Simulation summary

V2O3(SeO3)2 in #14
functional: r2SCAN+rVV10
formation energy: -1.7 eV per atom

Mg2GeO4 in Pnma, interstitial Ge
functional: r2SCAN with HSE06 band edges
unpaired electrons (charge +4): 0.00
unpaired electrons (charge +3): 1
unpaired electrons (charge +2): 0.00
unpaired electrons (charge 0): 0.00

sapphire (Al2O3), complex of F at the O position and a vacant Al site
functional: HSE06
remark: the host may rearrange around F_O–v_Al(+2); another spin is within 0.1 eV
net spin moment (charge +2): 2 μB

LaMg4Cu in #189, (11-20) surface, top layer a half-occupied layer of Mg, then Mg and 2 Mg
functional: r²SCAN
work function: 3.3 eV

BiInTe in #62, (101) surface, top layer Te, then InTe, from the bulk band edges
functional: HSE06
electron affinity: 4.4 eV

ScSn2 in I41/amd, (001) surface, ending in 2 Sn over Sc and, on the other side, ending in Sc over Sn
functional: r²SCAN
mean surface energy: 0.80 J/m²
mean tensile surface stress averaged over directions: 0.5 N/m

GdTa3O9 in #11, (10-2) surface, top layer 2 O, then 2 O and O
functional: r²SCAN
outer atoms move out from slab middle (O): -0.07 Å

Fe2SnBr6Cl2 in #147
functional: r2SCAN+U+rVV10
layer ionisation energy: 7.48 eV
layer electron affinity: 5.87 eV
layer thickness between outermost nuclei: 9.35 Å
layer strain when freed: 0.2 %
layer spacing in the crystal: 9.44 Å
shortest contact between layers: 3.74 Å